DD-PBE0 on HSE06 geometries gives a Si substitutional on N (Si_{N}) in wurtzite GaN (P6_3mc) (charge 0, spin 1/2, about C1 symmetry, nucleus: Ga with 4 N at 1.93 to 1.95 Å, 4.94 Å from the atom with the most spin) (remark: the isotropic part lacks core polarization) an isotropic hf interaction constant a of ⁶⁹Ga of 23.8 MHz and a ⁶⁹Ga anisotropic hyperfine parameter b (A∥ = a + 2b) of 2.90 MHz.